Simulation summary

When C40 tantalum disilicide is calculated with DFT-r2SCAN, the lattice constant a is 4.783 Å, the unit-cell parameter c is 6.555 Å, the crystallographic density D_x is 9.094 g/cm³, the mean nearest-neighbor separation is 2.567 Å, the minimum first-shell coordination distance d_min of Ta is 2.604 Å and the maximum first-shell bond length around tantalum is 2.832 Å. In the lab, it shows a = 4.77, c = 6.55 Å (C40) and a density of 9.1 g/cm³ (ceramic, 298 K). We ran DFT-HSE06 on MnFe3Te4 (P-42m) (remark: doubtful) and found that its calculated band gap E_g is 1.30 eV.